With LAK on r2SCAN geometries, we obtain for a Ga atom (bonded to 5 O; to 4 O without the defect; 2.43 Å from the defect) at interstitial H (charge -1; as a hydroxyl; nearest metals Ga at 2.4 Å, Zn at 2.5 Å, Zn at 2.5 Å, Zn at 2.9 Å and Ga at 3.1 Å) in low-density a-InGaZnO₄ model with ρ = 5.53 g·cm⁻³ (remark: such values missed their lab check; a learned potential made the glass; it may ionize in a larger cell; metals trap two of the electrons, and in HSE06 such forms are almost never as stable as charge +1; includes a lasting rearrangement of the glass) a ⁷¹Ga quadrupolar coupling constant C_Q of 18.8 MHz. Calculations on a Ga atom (bonded to 4 O; 3.32 Å from the defect) at an O vacancy holding one H (charge +1; as H on metal; the missing O was bonded to 2 Ga and 1 Zn; nearest metals Ga at 1.7 Å, Zn at 1.9 Å, Ga at 2.1 Å, Ga at 2.9 Å and In at 3.5 Å) in amorphous indium gallium zinc oxide with an atomic ratio of In:Ga:Zn = 1:3:2 with LAK on r2SCAN geometries (remark: such values missed their lab check; a learned potential made the glass) yield a ⁷¹Ga quadrupolar coupling constant C_Q of 16.9 MHz. With HSE06 on r2SCAN geometries, we obtain for a Ga atom (bonded to 5 O at 1.86 to 2.13 Å) in amorphous indium gallium zinc oxide with an atomic ratio of In:Ga:Zn = 4:2:3 (pristine, quenched model 3) (remark: such values missed their lab check; a learned potential made the glass) a ⁷¹Ga quadrupolar coupling constant C_Q of 14.9 MHz. Calculations on a Ga atom (bonded to 4 O; to 5 O without the defect; 3.67 Å from the defect) at an O vacancy holding one H (charge +1; as H on metal; the missing O was bonded to 3 Ga; nearest metals Ga at 1.7 Å, Ga at 1.9 Å, Ga at 2.1 Å, Ga at 3.3 Å and Ga at 3.4 Å) in am-Ga₂O₃ with HSE06 on r2SCAN geometries (remark: such values missed their lab check; a learned potential made the glass) yield a ⁷¹Ga quadrupolar coupling constant C_Q of 18.1 MHz.